Calculated properties

formula	space group	system	functional	result
Ga4P3N	Pm-3m	on the lattice of Ga4As3N	DFT (r2SCAN)	mean nearest-neighbour (NN) spacing 2.564 Å; average nearest-neighbor distance at the 6-coordinate P site 2.564 Å
hafnium molybdenum silicide Hf₄MoSi₃	I4/mcm, No. 140	+1.6% biaxial strain in the (110) plane, other dimensions held	DFT (r2SCAN)	mean nearest-neighbour (NN) spacing 2.685 Å; minimum first-shell coordination distance d_min of Hf 2.736 Å; longest Hf–X distance (X = first-shell neighbor) 3.432 Å
Rb2CoF6	Fm-3m	on the lattice of Cs2CoF6	DFT (r2SCAN)	mean nearest-neighbour (NN) spacing 2.149 Å; average nearest-neighbor distance at the 12-coordinate Rb site 3.171 Å
indium gallium aluminum arsenide InGaAl₅As₇	R3m, No. 160	on the lattice of InGaAl5P7	hybrid DFT (HSE06)	mean nearest-neighbour (NN) spacing 2.381 Å; average nearest-neighbor distance at the 4-coordinate As site 2.398 Å
lithium manganese nitride LiMnN	Pmn2₁, No. 31	on the lattice of LiFeN	DFT (PBEsol)	mean nearest-neighbour (NN) spacing 1.860 Å; average nearest-neighbor distance at the 3-coordinate Mn site 1.835 Å
Ni2Ge	P-62m	on the lattice of Pt2Ge	DFT (r2SCAN)	mean nearest-neighbour (NN) spacing 2.500 Å; Ni-site bond distance averaged over the first neighbor shell 2.785 Å
Mn₃Fe₂Pd₂ intermetallic	R3m, No. 160	on the lattice of Mn3Fe2Co2	DFT (r2SCAN)	mean nearest-neighbour (NN) spacing 2.342 Å; average nearest-neighbor distance at the 12-coordinate Pd site 2.474 Å
In3Ga4AlP8	Pm	+4.5% shear strain between [100] and [010]	DFT (r2SCAN)	mean nearest-neighbour (NN) spacing 2.392 Å; minimum first-shell coordination distance d_min of In 2.490 Å; longest In–X distance (X = first-shell neighbor) 2.559 Å
InGaAsSb	P3m1, No. 156	on the lattice of InGaPSb	DFT (r2SCAN)	mean nearest-neighbour (NN) spacing 2.573 Å; average nearest-neighbor distance at the 4-coordinate As site 2.554 Å
NaHSe	P21/m	+0.75% shear strain between [001] and [010]	hybrid DFT (HSE06)	mean nearest-neighbour (NN) spacing 1.888 Å; minimum first-shell coordination distance d_min of H 1.471 Å; longest H–X distance (X = first-shell neighbor) 1.471 Å
Ge₆SnSi₃C₆	Pm, No. 6	+2% biaxial strain in the (001) plane, other dimensions held	hybrid DFT (HSE06)	mean nearest-neighbour (NN) spacing 2.030 Å; minimum first-shell coordination distance d_min of Si 1.931 Å; longest Si–X distance (X = first-shell neighbor) 2.060 Å
SrY₃Mg₄ intermetallic	P4/mmm, No. 123	on the lattice of SrCa3Mg4	DFT (PBEsol)	mean nearest-neighbour (NN) spacing 3.408 Å; average nearest-neighbor distance at the 8-coordinate Y site 3.421 Å
lead cadmium sulfide Pb₃CdS₄	R3̄m, No. 166	on the lattice of Pb3CdSe4	DFT (PBEsol)	mean nearest-neighbour (NN) spacing 2.966 Å; average nearest-neighbor distance at the 6-coordinate S site 2.993 Å
Sn4HgSeTe4	I4mm	+1.5% shear strain between [110] and [001]	DFT (r2SCAN)	mean nearest-neighbour (NN) spacing 2.995 Å; minimum first-shell coordination distance d_min of Te 3.075 Å; longest Te–X distance (X = first-shell neighbor) 3.470 Å
titanium phosphide Ti₇P₃	P6₃mc, No. 186	on the lattice of Sc7P3	DFT (r2SCAN)	mean nearest-neighbour (NN) spacing 2.662 Å; Ti-site bond distance averaged over the first neighbor shell 2.693 Å
Sr5N2Se2	C2/m	+3% biaxial strain in the (001) plane, other dimensions held	hybrid DFT (HSE06)	mean nearest-neighbour (NN) spacing 2.724 Å; minimum first-shell coordination distance d_min of Se 3.133 Å; longest Se–X distance (X = first-shell neighbor) 3.301 Å
post-perovskite magnesium metagermanate	-	+1% biaxial strain in the (001) plane, other dimensions held	DFT (r2SCAN)	mean nearest-neighbour (NN) spacing 1.938 Å; minimum first-shell coordination distance d_min of Ge 1.903 Å; longest Ge–X distance (X = first-shell neighbor) 1.923 Å
SrCa₃Po₄	Pm3̄m, No. 221	+1.5% biaxial strain in the (110) plane, other dimensions held	hybrid DFT (HSE06)	mean nearest-neighbour (NN) spacing 3.337 Å; minimum first-shell coordination distance d_min of Po 3.337 Å; longest Po–X distance (X = first-shell neighbor) 3.362 Å
palladium zinc oxide PdZnO₂	R3̄m, No. 166	+1.8% shear strain between [1-100] and [0001]	DFT (r2SCAN)	mean nearest-neighbour (NN) spacing 1.953 Å; minimum first-shell coordination distance d_min of O 1.927 Å; longest O–X distance (X = first-shell neighbor) 2.045 Å
Sn₄SSe₃	P4/mmm, No. 123	on the lattice of Pb4SSe3	DFT (PBEsol)	mean nearest-neighbour (NN) spacing 2.993 Å; average nearest-neighbor distance at the 6-coordinate Sn site 3.028 Å
AlVCl₄I₂	C2/m, No. 12	on the lattice of VCrCl4I2	r2SCAN+rVV10	mean nearest-neighbour (NN) spacing 2.428 Å; average nearest-neighbor distance at the 4-coordinate Al site 2.316 Å
Sn₅C₃Ge₂	P3m1, No. 156	+1.12% shear strain between [1-100] and [11-20]	DFT (PBEsol)	mean nearest-neighbour (NN) spacing 2.281 Å; minimum first-shell coordination distance d_min of Sn 2.191 Å; longest Sn–X distance (X = first-shell neighbor) 2.294 Å
Gd2Ag2In	P4/mbm	on the lattice of Gd2Ni2In	DFT (PBEsol)	mean nearest-neighbour (NN) spacing 2.735 Å; average nearest-neighbor distance at the 9-coordinate Ag site 2.824 Å
platinum indium tin oxide PtIn₂SnO₆	R3, No. 146	on the lattice of NiIn2SnO6	DFT (r2SCAN)	mean nearest-neighbour (NN) spacing 2.065 Å; average nearest-neighbor distance at the 6-coordinate Pt site 2.156 Å
Na2ScTiO4	P2/m	+2.4% biaxial strain in the (001) plane, other dimensions held	DFT (r2SCAN)	mean nearest-neighbour (NN) spacing 2.190 Å; minimum first-shell coordination distance d_min of Ti 2.093 Å; longest Ti–X distance (X = first-shell neighbor) 2.120 Å
beryllium magnesium sulfide BeMg₃S₄	I4̄2m, No. 121	on the lattice of BeCd3S4	DFT (r2SCAN)	mean nearest-neighbour (NN) spacing 2.326 Å; average nearest-neighbor distance at the 4-coordinate Mg site 2.511 Å
Sc₆SnTe₄S	C2/m, No. 12	on the lattice of Sc6GeTe4S	DFT (r2SCAN)	mean nearest-neighbour (NN) spacing 2.717 Å; average nearest-neighbor distance at the 6-coordinate Sn site 2.868 Å
Ag2Li2TiS4	I-42m	+2% uniaxial strain along [001], other dimensions held	hybrid DFT (HSE06)	mean nearest-neighbour (NN) spacing 2.376 Å; minimum first-shell coordination distance d_min of Ti 2.261 Å; longest Ti–X distance (X = first-shell neighbor) 2.261 Å
Ta4Mo2C3	P3m1	on the lattice of Ta4Cr2C3	DFT (r2SCAN)	mean nearest-neighbour (NN) spacing 2.120 Å; average nearest-neighbor distance at the 3-coordinate Mo site 2.094 Å
Pt₇Pb intermetallic	Fm3̄m, No. 225	+2% biaxial strain in the (110) plane, other dimensions held	DFT (r2SCAN)	mean nearest-neighbour (NN) spacing 2.843 Å; minimum first-shell coordination distance d_min of Pt 2.843 Å; longest Pt–X distance (X = first-shell neighbor) 2.899 Å
palladium chromium telluride PdCr₂Te₄	C2/m, No. 12	on the lattice of PdTi2Te4	DFT (PBEsol)	mean nearest-neighbour (NN) spacing 2.692 Å; average nearest-neighbor distance at the 6-coordinate Cr site 2.699 Å
cadmium mercury zinc sulfide CdHgZn₂S₄	I4̄2m, No. 121	on the lattice of MgHgZn2S4	hybrid DFT (HSE06)	mean nearest-neighbour (NN) spacing 2.386 Å; average nearest-neighbor distance at the 4-coordinate Cd site 2.509 Å